1. a-SiO$_2$ with an areal fluorine density of 4.1×10¹⁴ cm⁻², ligand transfer F* + HCl → Cl* + HF, which hands Cl to a top Si atom (originally bonded to 3 O and 1 F), in-plane supercell area: 1.45 nm2: RPBE//r2SCAN+rVV10 (remark: not checked against measurements; one patch of a glass that a learned potential made) adsorption energy of the unreacted molecule (negative = exothermic) 0.16 eV, ΔE (separated reactants → separated products) 0.52 eV, energy change from the separated reactants to the products as adsorbed, desorption not included 0.53 eV, desorption energy of the volatile product -0.01 eV
2. NH$_2$/H-terminated Si(100)-(2×1) (one of each per dimer, all NH$_2$ on one side of the row), etch step (*Si)2(*SiH)Si(NH2) + HF(g) → (*Si)2(*SiH)SiF + NH3(g) (HF replacing NH2), lateral cell size: 1.18 nm²: HSE06-D3(BJ)//r2SCAN+rVV10 with a ωB97M-V cluster correction (remark: not checked against measurements) adsorption energy of the pre-reaction complex (negative if exothermic) -0.69 eV, ΔE$_{rxn}$ with reactants and products at infinite separation -0.81 eV, energy of reaction from infinitely separated reactants to surface-bound products prior to desorption -1.15 eV, desorption energy E$_{des}$ of the volatile product 0.34 eV